Computed values

With MACE-MPA-0 (machine-learned potential), we obtain for the neutral oxygen vacancy (V_O) in spinel CdIn2O4 (28-atom host supercell, chemical potentials taken from the elemental phases) a defect formation energy of 4.18 eV. Calculations on the neutral lithium vacancy (V_Li) (site 2 of 2) in Li3BS3 in Pnma (28-atom host supercell, chemical potentials taken from the elemental phases) with WC (remark: doubtful: it includes the strain energy of another functional's geometry) yield a defect formation energy of 3.45 eV. Calculations on neutral antisite lithium on the germanium sublattice (Li_Ge) in Li2Ag4SnGe in R-3m (32-atom host supercell, chemical potentials taken from the elemental phases) with PBEsol (remark: doubtful) yield a defect formation energy of -0.13 eV. With PBEsol, we obtain for a neutral Al vacancy (next to 3 As and 1 P) in Al2PAs in Pmn21 (32-atom cell, from the pure elements) a defect formation energy of 4.40 eV. Calculations on the neutral hafnium vacancy (V_Hf) in HfZrTiN3 in P3m1 (24-atom host supercell, chemical potentials taken from the elemental phases) with r2SCAN (remark: doubtful: it includes the strain energy of another functional's geometry) yield a defect formation energy of 2.54 eV. Calculations on a neutral Bi-on-Ga antisite in GaAlBi2 in P3m1 (36-atom cell, from the pure elements) with PBEsol yield a defect formation energy of 0.88 eV. With LDA, we obtain for the neutral zinc vacancy (V_Zn) (site 2 of 2) in Zn2GaAl3O8 in Cm (28-atom host supercell, chemical potentials taken from the elemental phases) a defect formation energy of 6.18 eV. With AM05, we obtain for the neutral silicon vacancy (V_Si) in RuPtGeSi in P21 (32-atom host supercell, chemical potentials taken from the elemental phases) (remark: doubtful: it includes the strain energy of another functional's geometry) a defect formation energy of 2.11 eV. With PBE, we obtain for neutral antisite indium on the antimony sublattice (In_Sb) in zincblende InSb (32-atom supercell, Sb-rich conditions) a defect formation energy of 1.69 eV. With r2SCAN+rVV10, we obtain for a neutral native boron interstitial (B_i) in cubic BN (32-atom supercell, B-rich conditions) a defect formation energy of 12.00 eV. Calculations on the neutral tellurium vacancy (V_Te) in WSeTe in P-6m2 (24-atom host supercell, chemical potentials taken from the elemental phases) with LDA (remark: doubtful: it includes the strain energy of another functional's geometry) yield a defect formation energy of 2.60 eV. Calculations on the neutral zirconium vacancy (V_Zr) in ZrTiH2 in Pmmm (32-atom host supercell, chemical potentials taken from the elemental phases) with SevenNet-l3i5 (machine-learned potential) yield a defect formation energy of 1.98 eV. Calculations on a neutral S vacancy (next to 2 Hf and 1 Zr) in a sheet of HfZrS4 (36-atom cell, from the pure elements) with PBE (remark: doubtful: it includes the strain energy of another functional's geometry) yield a defect formation energy of 3.20 eV. With LDA, we obtain for a neutral Cu vacancy in gamma-CuI in F-43m (32-atom cell, I-rich) a defect formation energy of -1.31 eV. Calculations on a neutral S vacancy in Al3S4 in Fd-3m (56-atom cell, Al-rich) with revPBE+D3(BJ) (remark: doubtful: it includes the strain energy of another functional's geometry) yield a defect formation energy of 0.67 eV. With rev-vdW-DF2, we obtain for neutral antisite niobium on the aluminum sublattice (Nb_Al) in TiNbRu4Al2 in R-3m (32-atom host supercell, chemical potentials taken from the elemental phases) (remark: doubtful: it includes the strain energy of another functional's geometry) a defect formation energy of 0.61 eV. Calculations on the neutral tin vacancy (V_Sn) in δ-AuSn (32-atom supercell, Au-rich conditions) with PET-OMAD-S (machine-learned potential) yield a defect formation energy of 0.97 eV. With PBE, we obtain for neutral antisite indium on the arsenic sublattice (In_As) (site 4 of 4) in In6PAs4Sb in Pm (24-atom host supercell, chemical potentials taken from the elemental phases) (remark: doubtful) a defect formation energy of 1.71 eV. With vdW-DF2, we obtain for neutral antisite niobium on the titanium sublattice (Nb_Ti) in Ti2TaNbSi8 in Cm (24-atom host supercell, chemical potentials taken from the elemental phases) (remark: doubtful: it includes the strain energy of another functional's geometry) a defect formation energy of 0.86 eV. Calculations on a neutral boron interstitial defect (B_i) in WN in P3m1 ((0001) biaxial strain ε = +1%, 36-atom cell, W-rich limit) with SCAN (remark: doubtful: it includes the strain energy of another functional's geometry) yield a defect formation energy of 2.82 eV. With PET-OMat-S+D3(BJ) (machine-learned potential), we obtain for neutral antisite indium on the gallium sublattice (In_Ga) in In3GaSe2S2 in R3m ((0001) biaxial strain ε = +2.4% (indexed on the ordered crystal's axes), 32 atoms per cell, elemental reference states) a defect formation energy of -0.18 eV. Calculations on a neutral O vacancy (site 2 of 10) in YScSiO5 in C2 (32-atom cell, from the pure elements) with r2SCAN yield a defect formation energy of 6.95 eV. Calculations on a neutral Ti vacancy (site 1 of 2) in TaTi3Se8 in P-3m1 (36-atom cell, from the pure elements) with PBE+D3(BJ) yield a defect formation energy of 5.75 eV. Calculations on the neutral aluminum vacancy (V_Al) in theta-Al2Cu in I4/mcm (24-atom supercell, Al-rich conditions) with PBE yield a defect formation energy of 1.32 eV. With PBEsol, we obtain for a neutral copper interstitial defect (Cu_i) in Pb6SiO8 in P63mc (30-atom host supercell, chemical potentials taken from the elemental phases) a defect formation energy of 1.55 eV. With LDA, we obtain for the neutral gallium vacancy (V_Ga) in In3GaSbP3 in R3m (32-atom host supercell, chemical potentials taken from the elemental phases) a defect formation energy of 2.30 eV. With PBEsol, we obtain for the neutral calcium vacancy (V_Ca) in fluorite CaF2 (48-atom supercell, F-rich conditions) a defect formation energy of 2.01 eV. Calculations on a neutral boron interstitial defect (B_i) in Be in P63/mmc (72-atom host supercell, chemical potentials taken from the elemental phases) with PBE+rVV10L (remark: doubtful: it includes the strain energy of another functional's geometry) yield a defect formation energy of 3.66 eV. Calculations on a neutral hydrogen interstitial defect (H_i) in W2GeSi3 in Cmmm (24-atom host supercell, chemical potentials taken from the elemental phases) with r2SCAN+D3(BJ)+SOC (remark: doubtful: it includes the strain energy of another functional's geometry) yield a defect formation energy of 1.48 eV. With r2SCAN, we obtain for a neutral oxygen interstitial defect (O_i) in Al2CTe in R3m (64-atom host supercell, chemical potentials taken from the elemental phases) (remark: doubtful: it includes the strain energy of another functional's geometry) a defect formation energy of -2.68 eV. With PBE+D3, we obtain for the neutral indium vacancy (V_In) (site 2 of 2) in In2Ga3AlP6 in P1 (24-atom host supercell, chemical potentials taken from the elemental phases) (remark: doubtful: it includes the strain energy of another functional's geometry) a defect formation energy of 4.02 eV. Calculations on the neutral nitrogen vacancy (V_N) in GdInN2 in R-3m (28-atom host supercell, chemical potentials taken from the elemental phases) with SevenNet-l3i5 (machine-learned potential) yield a defect formation energy of 1.88 eV.